Computed values

We ran HSE06@PBE on orthorhombic ordered Cd0.5Zn0.5Te (space group Pmn2_1, orthorhombic) ((001) plane strained biaxially by -1%) and found that its calculated energy band gap is 1.62 eV. We ran MEAM (force field) on MnFeCo2Ni4 (space group C2/m) (-2.4% uniaxial strain along [001]) and found that its atomic volume is 11.2 A^3/atom. We ran GGA-PBE on 51R-SiC (space group R3m, rhombohedral) ((0001) plane strained biaxially by +0.8%) and found that its strain energy Es is 2.337 meV per atom and its ⟨σ∥⟩ (tension positive) is 4.480 GPa. When ZrHfSiO6 (space group P2) (at 1.5 GPa) is calculated with GGA-PBEsol, the unit cell dimension a is 5.674 Å, the unit-cell edge length b is 6.365 Å, the cell length c is 5.694 Å, the density ρ is 3.566 g/cm³, the mean NN distance is 1.762 Å and the shortest O nearest-neighbour distance is 1.623 Å. When ZrTaNbN3 (space group C2/c) is calculated with GGA-PBE, the unit cell dimension a is 5.551 Å, the unit-cell edge length b is 9.388 Å, the cell length c is 5.455 Å, the density ρ is 10.01 g/cm³, the mean NN distance is 2.195 Å and the angle between the a and c axes of the conventional cell is 108.2 degrees. We ran SevenNet-l3i5 (machine-learned potential) on tetragonal Al3PAs2 (space group I-4m2, tetragonal) and found that its stiffness matrix element C44 is 45.87 GPa, its Poisson's ratio νH in the Hill approximation is 0.300, its empirical Vickers hardness estimate is 5.213 GPa, its longitudinal wave velocity of the polycrystalline aggregate is 6.122 km/s, its transverse sound velocity vt of the polycrystalline aggregate is 3.273 km/s and its elastic Debye temperature θD is 385.6 K. When tetragonal lithium barium tantalum oxide (Li2BaTa2O7) (space group I4/mmm, tetragonal) (uniaxial strain ε = +1.5% along [110]) is calculated with r²SCAN, the unit cell dimension a is 4.014 Å, the cell length c is 17.99 Å, the density ρ is 7.163 g/cm³, the mean NN distance is 2.049 Å, the shortest Ta nearest-neighbour distance is 1.861 Å and the first-shell Ta bond distance (max.) is 2.149 Å. We ran GGA-PBEsol on tetragonal strontium zirconium titanium oxide (Sr2ZrTiO6) (space group I4/m, tetragonal) (remark: without LO-TO splitting) and found that its ω_max(Γ) is 807 cm^-1. When PbGe (space group I-4m2) is calculated with GGA-PBE, the atomic volume is 26.4 A^3/atom. When Sc2TaVO8 (space group I-4) is calculated with PBE0+D3(BJ)-ATM, the calculated energy band gap is 4.78 eV. We ran GGA-PBE on NaLi2CuTiSe4 (space group P-42m) (-1% biaxial strain in the (001) plane) and found that its out-of-plane strain ε⊥ for the (001) orientation is 0.623 %. When cubic barium tin titanium oxide (Ba2SnTiO6) (space group Fm-3m, cubic) is calculated with PBEsol+U, the calculated lowest direct band-gap energy E_dir is 2.645 eV.